Relaxed structures from a DFT study of interstitial H near the interface of orthorhombic HfO2(100) on amorphous SiO2

They can include metastable forms and reference structures, such as a clean host or a free molecule. Learned potentials proposed many of the starting structures, and made any amorphous part.

A periodic cell (HHf50O174Si37, charge +1), relaxed in HSE06:
262
Lattice="11.2608 0 0 0.0512 11.2991 0 0 0 25.829" pbc="T T T"
O 9.63 7.988 0.007
O 11.148 10.244 0.036
O 6.704 1.092 0.146
O 2.854 6.029 0.163
O 4.925 7.658 0.202
O 9.259 1.926 0.298
O 0.315 6.771 0.331
O 7.226 8.857 0.268
O 4.852 4.158 0.435
O 2.433 10.931 0.38
Hf 2.396 1.847 0.934
Hf 9.066 4.124 0.943
Hf 1.071 4.958 0.926
Hf 3.539 9.301 1.051
Hf 11.236 8.59 1.176
Hf 6.796 10.699 1.249
Hf 5.869 2.798 1.347
Hf 4.6 5.897 1.273
Hf 10.414 0.627 1.427
Hf 8.188 7.396 1.399
O 4.215 1.609 1.788
O 8.747 10.716 1.756
O 10.852 3.719 1.85
O 6.535 6.21 1.88
O 1.841 8.446 1.883
O 7.66 3.341 2.422
O 2.006 3.409 2.428
O 5.315 10.069 2.402
O 0.931 1.112 2.452
O 8.841 5.608 2.583
O 4.152 7.894 2.615
O 9.881 7.921 2.554
O 6.46 1.03 2.72
O 3.223 5.583 2.672
O 10.99 10.208 2.664
O 0.711 6.134 2.949
O 5.289 3.989 3.041
O 7.478 8.643 2.996
O 3.012 10.695 3.027
O 9.756 1.637 3.114
Hf 4.587 0.518 3.591
Hf 0.254 2.85 3.601
Hf 7.013 5.102 3.606
Hf 2.403 7.325 3.567
Hf 9.236 9.685 3.692
Hf 5.63 8.563 3.947
Hf 7.907 1.825 4.016
Hf 3.416 4.056 4.003
Hf 10.267 6.286 4.003
Hf 1.254 10.853 3.968
O 3.483 1.972 4.466
O 10.285 4.24 4.526
O 5.77 6.494 4.499
O 1.234 8.759 4.49
O 8.068 11.073 4.529
O 0.506 1.3 5.021
O 5.054 10.322 5.018
O 7.253 3.588 5.066
O 2.704 5.827 5.107
O 9.54 8.098 5.051
O 1.662 3.549 5.209
O 8.388 5.829 5.231
O 3.877 8.089 5.19
O 10.676 10.353 5.242
O 6.155 1.304 5.308
O 4.634 4.268 5.729
O 0.146 6.519 5.734
O 6.923 8.789 5.679
O 2.446 11.052 5.717
O 9.117 2.034 5.758
Hf 4.401 6.367 6.212
Hf 0.103 8.619 6.246
Hf 2.284 1.804 6.263
Hf 9.074 4.065 6.281
H 6.726 5.568 6.295
Hf 6.827 10.858 6.263
Hf 10.321 0.632 6.599
Hf 8.184 7.483 6.574
Hf 3.641 9.665 6.599
Hf 5.806 2.859 6.66
Hf 1.321 5.112 6.656
O 6.381 6.111 7.018
O 1.932 8.515 7.121
O 4.101 1.728 7.189
O 10.881 3.967 7.18
O 8.642 10.769 7.159
O 0.827 1.141 7.586
O 9.904 7.949 7.635
O 5.401 10.202 7.645
O 7.598 3.443 7.705
O 3.113 5.645 7.669
O 8.704 5.705 7.823
O 4.291 7.918 7.782
O 11.005 10.187 7.798
O 6.498 1.157 7.944
O 1.974 3.38 7.912
O 0.762 6.238 8.348
O 7.51 8.502 8.302
O 9.737 1.734 8.414
O 5.238 3.926 8.429
O 3.074 10.765 8.363
Hf 4.729 0.633 8.948
Hf 0.186 2.86 8.941
Hf 2.503 7.4 8.858
Hf 9.204 9.701 8.869
Hf 6.95 5.141 8.971
Hf 1.225 10.781 9.14
Hf 10.172 6.382 9.177
Hf 7.908 1.893 9.336
Hf 3.413 4.001 9.338
Hf 5.689 8.672 9.267
O 5.7 6.562 9.61
O 1.208 8.726 9.633
O 10.268 4.318 9.816
O 8.233 11.204 9.929
O 3.515 1.943 9.974
O 0.624 1.212 10.101
O 2.729 5.803 10.227
O 9.566 8.124 10.209
O 5.139 10.423 10.237
O 10.668 10.331 10.337
O 7.287 3.679 10.402
O 8.391 5.927 10.397
O 3.886 8.15 10.46
O 6.16 1.438 10.598
O 1.602 3.52 10.604
O 6.983 8.911 10.918
O 4.654 4.289 11.028
O 11.265 6.528 11.003
O 9.115 2.184 11.143
O 2.256 10.807 11.096
Hf 4.445 6.373 11.399
Hf 0.135 8.622 11.419
Hf 2.169 1.539 11.503
Hf 9.026 4.242 11.503
Hf 6.712 10.913 11.648
Hf 9.969 0.399 11.671
Hf 1.245 5.249 11.839
Hf 8.214 7.53 11.822
Hf 5.89 3.025 12.105
O 6.363 6.346 12.109
O 1.841 8.19 12.245
Hf 3.349 9.467 12.286
O 10.83 3.971 12.501
O 0.297 1.471 12.604
O 8.448 11.025 12.55
O 3.032 5.78 12.801
O 3.482 0.985 12.925
O 9.878 8.149 12.857
O 10.977 10.27 12.908
O 8.758 5.782 12.967
O 6.093 1.246 13.104
O 4.606 7.724 13.102
O 5.178 10.344 13.053
O 1.906 3.265 13.242
O 7.456 3.788 13.197
Si 0.296 2.86 13.409
Si 6.082 7.207 13.526
O 7.271 8.246 13.505
O 4.537 3.394 13.559
O 0.829 5.83 13.75
Si 4.792 0.497 13.758
Si 10.327 9.24 13.999
Si 7.792 5.138 14.125
O 2.72 9.836 14.139
Si 2.306 6.102 14.295
Si 3.169 3.487 14.37
O 6.448 5.987 14.567
O 0.34 8.675 14.795
O 10.998 2.671 14.858
O 9.199 9.579 15.102
O 2.908 4.866 15.151
O 2.581 7.419 15.155
Si 1.906 8.896 15.154
O 4.758 0.662 15.379
O 2.848 2.321 15.445
O 8.663 4.978 15.464
O 0.381 0.286 15.959
Si 11.021 1.75 16.187
Si 4.089 1.811 16.345
O 9.488 7.338 16.417
O 5.021 3.146 16.498
O 9.469 1.55 16.578
Si 9.199 8.926 16.603
Si 9.38 5.757 16.705
O 1.827 9.509 16.666
O 10.771 4.995 17.026
Si 0.592 10.446 17.125
O 0.543 2.616 17.301
O 7.456 3.073 17.259
O 7.778 9.142 17.399
O 10.448 9.642 17.365
Si 6.004 3.585 17.706
O 3.666 1.379 17.849
Si 8.642 2.162 17.819
Si 11.031 3.795 18.098
O 6.066 5.157 18.109
O 8.602 5.562 18.088
O 0.926 11.266 18.479
O 7.994 0.955 18.656
O 9.675 3.085 18.665
Si 7.058 8.906 18.863
O 5.53 2.76 19.008
Si 7.302 5.803 18.975
O 5.444 9.057 19.15
Si 4.234 1.853 19.312
O 0.643 4.307 19.326
O 7.279 7.372 19.261
O 1.241 6.881 19.663
Si 8.412 0.085 19.945
O 7.779 9.93 19.884
Si 0.326 10.922 19.939
O 10.042 11.265 19.998
O 4.703 0.554 20.121
O 0.518 9.345 20.073
O 3.271 2.665 20.349
Si 1.136 5.419 20.35
O 7.436 5.063 20.396
O 3.06 8.702 20.365
Si 1.528 8.21 20.544
Si 4.664 8.778 20.565
O 2.607 5.096 20.896
O 0.983 0.45 21.113
O 5.057 4.357 21.181
O 7.98 0.89 21.25
O 5.171 7.432 21.316
Si 3.546 3.904 21.39
O 0.165 5.504 21.649
Si 4.674 0.18 21.696
Si 6.557 4.619 21.669
O 5.027 9.907 21.673
O 1.073 7.915 22.075
O 7.197 3.262 22.242
O 3.253 0.454 22.354
Si 7.227 1.669 22.404
Si 1.68 0.667 22.532
O 5.744 1.051 22.535
O 6.469 5.768 22.812
Si 0.438 6.608 22.805
Si 5.445 7.024 22.858
O 3.352 3.67 22.99
O 1.374 2.136 23.14
O 4.066 6.704 23.627
O 1.225 10.89 23.647
O 10.341 6.766 23.662
O 6.162 8.22 23.715
O 8.081 1.419 23.764
O 1.59 6.208 23.853
Si 2.501 2.852 24.097
Si 2.803 6.959 24.633
O 3.307 1.755 24.947
O 2.633 8.483 25.144
Si 7.895 1.936 25.25
Si 10.13 6.44 25.246
Si 5.863 8.687 25.21
Si 1.132 11.081 25.226
O 1.862 3.581 25.465
O 10.619 4.789 25.498
O 7.401 3.431 25.619
O 5.192 10.109 25.609
O 0.576 1.246 25.759
O 8.591 5.899 25.812

A periodic cell (HHf50O174Si37, net moment 1 μB), relaxed in HSE06:
262
Lattice="11.2608 0 0 0.0512 11.2991 0 0 0 25.829" pbc="T T T"
O 11.184 10.231 0.049
O 9.641 7.971 0.058
O 6.774 0.984 0.181
O 9.3 1.892 0.241
O 2.855 6.01 0.17
O 4.924 7.662 0.177
O 0.32 6.754 0.333
O 7.248 8.792 0.252
O 2.469 10.933 0.379
O 4.861 4.113 0.649
Hf 2.416 1.857 0.941
Hf 9.075 4.084 0.884
Hf 1.042 4.938 0.92
Hf 3.554 9.316 1.084
Hf 11.25 8.573 1.196
Hf 5.938 2.669 1.336
Hf 4.603 5.947 1.259
Hf 6.853 10.565 1.328
Hf 10.454 0.632 1.422
Hf 8.19 7.326 1.48
O 4.221 1.546 1.777
O 10.883 3.617 1.775
O 8.818 10.754 1.753
O 6.543 6.14 1.862
O 1.864 8.414 1.89
O 7.657 3.327 2.405
O 2.016 3.43 2.435
O 5.256 10.065 2.399
O 0.97 1.104 2.453
O 9.012 5.487 2.461
O 4.172 7.872 2.615
O 9.902 7.926 2.593
O 6.467 1.001 2.748
O 11.023 10.204 2.674
O 3.381 5.558 2.754
O 0.766 6.091 2.945
O 7.441 8.882 2.873
O 2.999 10.66 3.034
O 9.779 1.63 3.114
O 5.306 3.73 3.227
Hf 4.567 0.496 3.59
Hf 0.24 2.843 3.596
Hf 7.193 5.23 3.626
Hf 2.425 7.3 3.598
Hf 9.261 9.699 3.7
Hf 7.944 1.823 4.018
H 5.718 3.322 4.002
Hf 10.258 6.305 4
Hf 5.649 8.551 3.96
Hf 1.258 10.847 3.987
Hf 3.313 4.054 4.069
O 3.448 1.947 4.471
O 10.299 4.213 4.509
O 5.815 6.502 4.492
O 1.259 8.743 4.505
O 8.102 11.094 4.553
O 0.506 1.296 5.022
O 7.261 3.591 5.044
O 5.059 10.319 5.014
O 2.705 5.819 5.145
O 9.524 8.109 5.056
O 1.641 3.539 5.237
O 8.506 5.8 5.232
O 3.936 8.052 5.227
O 6.154 1.326 5.314
O 10.692 10.349 5.252
O 4.625 4.231 5.732
O 0.156 6.518 5.723
O 6.942 8.806 5.652
O 2.455 11.044 5.73
O 9.126 2.034 5.762
Hf 2.29 1.786 6.279
Hf 9.082 4.067 6.295
Hf 4.561 6.315 6.255
Hf 0.076 8.599 6.252
Hf 6.826 10.87 6.259
Hf 10.318 0.631 6.605
Hf 8.094 7.413 6.582
Hf 3.642 9.636 6.6
Hf 5.837 2.878 6.691
Hf 1.346 5.135 6.671
O 6.403 6.206 7.104
O 1.917 8.522 7.132
O 4.109 1.744 7.197
O 10.895 3.972 7.18
O 8.635 10.798 7.172
O 0.823 1.135 7.589
O 9.866 7.937 7.635
O 5.398 10.211 7.633
O 7.615 3.435 7.718
O 3.148 5.646 7.694
O 8.744 5.676 7.829
O 4.271 7.948 7.833
O 10.995 10.179 7.803
O 1.979 3.383 7.921
O 6.497 1.165 7.954
O 0.767 6.253 8.348
O 7.502 8.534 8.317
O 9.74 1.747 8.42
O 5.242 3.951 8.43
O 3.072 10.777 8.366
Hf 4.72 0.639 8.94
Hf 0.184 2.874 8.938
Hf 6.928 5.208 8.897
Hf 2.508 7.408 8.862
Hf 9.194 9.704 8.861
Hf 1.222 10.782 9.137
Hf 10.168 6.402 9.174
Hf 7.904 1.921 9.341
Hf 3.41 4.03 9.336
Hf 5.685 8.675 9.274
O 1.211 8.734 9.649
O 5.681 6.585 9.678
O 10.277 4.335 9.822
O 3.52 1.955 9.977
O 8.247 11.222 9.951
O 0.634 1.22 10.093
O 2.721 5.821 10.245
O 9.562 8.142 10.219
O 5.148 10.435 10.23
O 10.67 10.343 10.338
O 7.276 3.707 10.395
O 8.382 5.956 10.383
O 3.873 8.173 10.508
O 6.162 1.454 10.598
O 1.599 3.535 10.604
O 6.978 8.925 10.942
O 4.634 4.298 11.04
O 11.261 6.546 11.007
O 9.11 2.204 11.14
O 2.259 10.817 11.101
Hf 4.445 6.387 11.42
Hf 0.127 8.637 11.42
Hf 2.167 1.552 11.491
Hf 9.009 4.265 11.48
Hf 6.711 10.93 11.644
Hf 9.947 0.411 11.658
Hf 1.233 5.26 11.836
Hf 8.205 7.54 11.824
Hf 5.891 3.046 12.083
O 6.362 6.343 12.141
O 1.819 8.214 12.279
Hf 3.34 9.475 12.288
O 10.817 3.984 12.498
O 0.285 1.482 12.593
O 8.438 11.049 12.569
O 3.012 5.795 12.812
O 3.467 1.002 12.932
O 9.87 8.161 12.864
O 10.96 10.29 12.911
O 8.76 5.791 12.966
O 5.169 10.36 13.049
O 6.082 1.265 13.098
O 4.606 7.723 13.139
O 1.899 3.277 13.232
O 7.454 3.795 13.2
Si 0.289 2.871 13.393
O 7.273 8.249 13.526
O 4.537 3.41 13.562
Si 6.086 7.209 13.551
Si 4.784 0.515 13.748
O 0.807 5.836 13.757
Si 10.315 9.257 13.998
Si 7.797 5.142 14.121
O 2.724 9.845 14.16
Si 2.284 6.109 14.3
Si 3.162 3.501 14.356
O 6.462 5.992 14.596
O 0.325 8.705 14.81
O 11.018 2.685 14.855
O 9.186 9.588 15.107
O 2.891 4.872 15.153
O 2.553 7.422 15.172
Si 1.897 8.907 15.159
O 4.757 0.678 15.374
O 2.839 2.336 15.438
O 8.678 4.976 15.46
O 0.378 0.293 15.966
Si 11.027 1.762 16.177
Si 4.08 1.824 16.331
O 9.491 7.339 16.424
O 5.009 3.16 16.503
O 9.468 1.571 16.551
Si 9.193 8.926 16.601
Si 9.38 5.757 16.703
O 1.817 9.512 16.679
O 10.77 4.999 17.042
Si 0.58 10.45 17.129
O 0.538 2.618 17.308
O 7.448 3.075 17.253
O 7.769 9.128 17.4
O 10.433 9.651 17.372
Si 5.997 3.586 17.707
O 3.654 1.387 17.837
Si 8.638 2.16 17.798
Si 11.022 3.792 18.106
O 6.061 5.154 18.124
O 8.594 5.561 18.084
O 0.906 11.271 18.488
O 8.001 0.934 18.616
O 9.663 3.077 18.661
Si 7.048 8.894 18.862
O 5.531 2.748 19.004
Si 7.303 5.797 18.984
O 5.432 9.03 19.139
Si 4.227 1.848 19.299
O 0.62 4.296 19.347
O 7.284 7.366 19.278
O 1.225 6.871 19.668
Si 8.396 0.085 19.925
O 7.753 9.934 19.879
Si 0.309 10.916 19.945
O 10.023 11.25 20.012
O 4.688 0.541 20.098
O 0.506 9.337 20.069
O 3.27 2.662 20.34
O 7.44 5.052 20.403
Si 1.123 5.413 20.364
O 3.046 8.694 20.352
Si 1.515 8.203 20.543
Si 4.65 8.761 20.556
O 2.6 5.087 20.892
O 0.96 0.441 21.123
O 7.95 0.923 21.203
O 5.056 4.353 21.17
O 5.145 7.417 21.314
Si 3.545 3.899 21.384
Si 4.664 0.169 21.674
Si 6.551 4.614 21.675
O 0.16 5.505 21.666
O 5.022 9.897 21.652
O 1.067 7.916 22.075
O 3.244 0.44 22.33
O 7.184 3.26 22.263
Si 7.211 1.662 22.393
Si 1.675 0.655 22.536
O 5.727 1.047 22.51
O 6.457 5.767 22.81
Si 0.433 6.615 22.821
Si 5.428 7.021 22.861
O 3.355 3.663 22.981
O 1.383 2.127 23.138
O 4.059 6.688 23.638
O 1.242 10.874 23.65
O 8.067 1.36 23.736
O 10.339 6.791 23.673
O 6.145 8.229 23.694
O 1.591 6.208 23.854
Si 2.51 2.845 24.098
Si 2.796 6.96 24.649
O 3.338 1.765 24.942
O 2.626 8.482 25.149
Si 7.913 1.848 25.239
Si 5.883 8.684 25.203
Si 1.165 11.063 25.234
Si 10.112 6.447 25.257
O 1.874 3.58 25.453
O 10.618 4.787 25.471
O 7.377 3.338 25.593
O 5.223 10.098 25.629
O 0.619 1.236 25.746
O 8.574 5.883 25.775

A periodic cell (HHf50O174Si37, net moment 1 μB), relaxed in HSE06:
262
Lattice="11.2608 0 0 0.0512 11.2991 0 0 0 25.829" pbc="T T T"
O 9.645 7.956 0.014
O 11.16 10.215 0.047
O 6.699 1.07 0.157
O 2.877 5.999 0.152
O 4.933 7.628 0.238
O 9.263 1.89 0.29
O 0.347 6.764 0.326
O 7.237 8.826 0.299
O 4.851 4.132 0.407
O 2.443 10.908 0.393
Hf 9.092 4.092 0.938
Hf 2.393 1.833 0.954
Hf 1.101 4.959 0.971
Hf 3.538 9.277 1.08
Hf 11.236 8.567 1.199
Hf 4.607 5.844 1.298
Hf 6.798 10.683 1.273
Hf 10.42 0.613 1.441
Hf 5.878 2.802 1.358
Hf 8.201 7.332 1.393
O 4.217 1.613 1.796
O 10.886 3.655 1.825
O 6.564 6.144 1.824
O 8.75 10.708 1.765
O 1.841 8.429 1.894
O 7.658 3.327 2.424
O 2.015 3.385 2.446
O 5.305 10.056 2.419
O 0.94 1.089 2.457
O 8.928 5.526 2.52
O 3.158 5.567 2.638
O 9.858 7.919 2.564
O 6.455 1.02 2.726
O 4.13 7.877 2.654
O 10.996 10.196 2.676
O 0.692 6.13 2.946
O 5.273 4.054 3.005
O 7.444 8.696 2.991
O 3.014 10.689 3.036
O 9.759 1.62 3.118
Hf 4.584 0.525 3.603
Hf 0.254 2.84 3.613
Hf 7.054 5.147 3.629
Hf 2.385 7.295 3.61
H 7.717 7.258 3.564
Hf 9.255 9.692 3.721
Hf 7.907 1.827 4.017
Hf 3.415 4.069 4.009
Hf 10.238 6.284 4.017
Hf 5.564 8.578 3.991
Hf 1.26 10.844 3.984
O 3.486 1.977 4.469
O 10.302 4.223 4.523
O 5.744 6.496 4.478
O 1.234 8.758 4.504
O 8.06 11.065 4.536
O 0.504 1.293 5.024
O 7.261 3.578 5.046
O 5.024 10.336 5.035
O 2.732 5.812 5.106
O 9.513 8.094 5.054
O 1.666 3.544 5.216
O 8.452 5.792 5.232
O 6.152 1.305 5.309
O 3.901 8.068 5.255
O 10.668 10.35 5.251
O 4.636 4.252 5.726
O 0.166 6.524 5.717
O 6.894 8.79 5.683
O 2.443 11.056 5.726
O 9.115 2.027 5.756
Hf 2.288 1.805 6.27
Hf 9.061 4.066 6.291
Hf 4.541 6.324 6.268
Hf 0.062 8.603 6.259
Hf 6.816 10.859 6.272
Hf 10.312 0.638 6.607
Hf 5.824 2.879 6.65
Hf 1.344 5.12 6.647
Hf 8.071 7.406 6.594
Hf 3.62 9.655 6.622
O 6.386 6.211 7.107
O 1.897 8.535 7.138
O 4.104 1.742 7.187
O 10.89 3.968 7.17
O 8.629 10.793 7.167
O 0.819 1.144 7.587
O 9.852 7.937 7.633
O 5.385 10.211 7.648
O 7.596 3.433 7.707
O 3.127 5.649 7.678
O 8.731 5.673 7.829
O 4.248 7.952 7.847
O 10.984 10.183 7.803
O 6.491 1.162 7.947
O 1.975 3.384 7.914
O 0.754 6.247 8.338
O 7.49 8.534 8.329
O 9.73 1.749 8.416
O 5.228 3.949 8.418
O 3.059 10.788 8.373
Hf 4.718 0.646 8.94
Hf 0.177 2.877 8.931
Hf 6.91 5.202 8.895
Hf 2.485 7.404 8.864
Hf 9.182 9.704 8.863
Hf 1.208 10.787 9.138
Hf 10.16 6.4 9.172
Hf 7.891 1.922 9.332
Hf 3.406 4.025 9.335
Hf 5.669 8.676 9.281
O 1.199 8.737 9.65
O 5.668 6.582 9.678
O 10.268 4.335 9.819
O 8.233 11.221 9.946
O 3.51 1.958 9.977
O 0.621 1.224 10.093
O 2.714 5.818 10.24
O 9.553 8.141 10.219
O 5.132 10.439 10.236
O 10.657 10.345 10.338
O 7.266 3.706 10.39
O 8.371 5.955 10.382
O 3.862 8.172 10.517
O 6.15 1.456 10.594
O 1.59 3.534 10.603
O 6.964 8.926 10.948
O 4.627 4.296 11.038
O 11.256 6.547 11.003
O 9.098 2.204 11.136
O 2.244 10.819 11.103
Hf 4.436 6.386 11.421
Hf 0.116 8.639 11.421
Hf 2.156 1.553 11.492
Hf 8.999 4.264 11.476
Hf 6.699 10.93 11.645
Hf 9.936 0.414 11.657
Hf 1.222 5.258 11.835
Hf 8.195 7.539 11.824
Hf 5.882 3.046 12.084
O 6.353 6.341 12.142
O 1.807 8.216 12.281
Hf 3.33 9.475 12.286
O 10.808 3.983 12.495
O 0.275 1.482 12.592
O 8.427 11.051 12.567
O 3 5.794 12.809
O 3.455 1.002 12.934
O 9.861 8.162 12.865
O 10.951 10.291 12.909
O 8.753 5.79 12.963
O 6.069 1.265 13.096
O 4.597 7.719 13.143
O 5.159 10.358 13.051
O 1.887 3.273 13.24
O 7.446 3.794 13.198
Si 0.275 2.87 13.394
O 7.265 8.244 13.529
O 4.527 3.411 13.561
Si 6.077 7.205 13.553
Si 4.773 0.513 13.75
O 0.797 5.834 13.757
Si 10.307 9.259 13.997
Si 7.792 5.141 14.12
O 2.717 9.845 14.16
Si 2.274 6.109 14.299
Si 3.154 3.5 14.36
O 6.456 5.987 14.596
O 10.988 2.678 14.85
O 0.317 8.708 14.81
O 9.18 9.594 15.106
O 2.883 4.874 15.153
O 2.542 7.422 15.172
Si 1.889 8.908 15.159
O 4.749 0.674 15.377
O 2.84 2.339 15.448
O 8.676 4.977 15.457
O 0.375 0.295 15.96
Si 11.021 1.762 16.177
Si 4.082 1.822 16.339
O 9.483 7.345 16.421
O 5.023 3.15 16.506
O 9.471 1.562 16.581
Si 9.19 8.934 16.6
Si 9.38 5.762 16.697
O 1.811 9.515 16.679
O 10.774 5.011 17.034
Si 0.577 10.456 17.128
O 0.545 2.628 17.29
O 7.459 3.073 17.279
O 7.767 9.141 17.399
O 10.43 9.656 17.372
Si 6.002 3.582 17.715
O 3.658 1.389 17.848
Si 8.653 2.167 17.829
Si 11.041 3.805 18.095
O 6.06 5.154 18.12
O 8.596 5.56 18.078
O 0.901 11.288 18.481
O 8.021 0.953 18.668
O 9.689 3.093 18.671
Si 7.058 8.9 18.864
O 5.53 2.753 19.015
Si 7.304 5.799 18.975
O 5.447 9.048 19.158
Si 4.229 1.848 19.312
O 0.665 4.307 19.32
O 7.285 7.367 19.264
O 1.273 6.876 19.663
O 7.778 9.924 19.885
Si 0.332 10.918 19.946
Si 8.418 0.075 19.956
O 0.55 9.341 20.048
O 10.044 11.235 20.038
O 4.69 0.541 20.113
O 3.277 2.658 20.361
O 7.441 5.055 20.394
Si 1.16 5.415 20.35
O 3.08 8.696 20.39
Si 1.545 8.207 20.545
Si 4.684 8.775 20.584
O 2.628 5.087 20.901
O 0.986 0.44 21.125
O 5.071 4.338 21.206
O 7.973 0.879 21.257
O 5.2 7.435 21.334
Si 3.556 3.892 21.41
O 0.184 5.502 21.643
Si 4.673 0.181 21.694
Si 6.574 4.612 21.677
O 5.053 9.913 21.68
O 1.064 7.92 22.068
O 7.229 3.259 22.243
O 3.252 0.438 22.354
Si 7.227 1.666 22.41
Si 1.681 0.656 22.549
O 5.731 1.076 22.519
O 6.498 5.764 22.814
Si 0.454 6.604 22.805
Si 5.47 7.016 22.877
O 3.349 3.655 23.005
O 1.375 2.127 23.149
O 4.09 6.685 23.631
O 10.361 6.748 23.663
O 6.177 8.204 23.747
O 1.233 10.874 23.659
O 8.067 1.394 23.769
O 1.619 6.208 23.833
Si 2.5 2.837 24.12
Si 2.826 6.942 24.64
O 3.299 1.726 24.951
O 2.661 8.466 25.147
Si 5.871 8.656 25.249
Si 1.142 11.057 25.243
Si 7.89 1.909 25.26
Si 10.158 6.417 25.25
O 1.873 3.564 25.488
O 10.652 4.779 25.512
O 7.407 3.407 25.62
O 5.203 10.082 25.633
O 0.581 1.222 25.764
O 8.609 5.87 25.782
